Hf8C2O in C2/m; r2SCAN meta-GGA; colour CIELAB (L*): 73; colour CIELAB (a*): 1; colour CIELAB (b*): 0.00; colour CIELAB (C*): 1